DFT results

When an In atom (bonded to 5 O; to 6 O without the defect; 2.83 Å from the defect) at an O vacancy holding two H (charge +2; as one H on metal and a hydroxyl; the missing O was bonded to 3 In and 1 Zn; nearest metals In at 1.9 Å, In at 2.3 Å, Zn at 2.6 Å, In at 2.8 Å and In at 3.4 Å) in non-crystalline In–Ga–Zn oxide with [In]:[Ga]:[Zn] = 10:1:1 is calculated with r²SCAN (remark: not checked against measurements; a learned potential made the glass; without the cell's charged background, about 0.2 eV higher per unit of positive charge; with the core hole its sign may differ), the initial-state In 1s binding-energy shift (relative to its element's mean in the defect-free film) is 0.07 eV and the initial-state In 1s binding-energy shift (relative to the same atom without the defect) is 0.23 eV.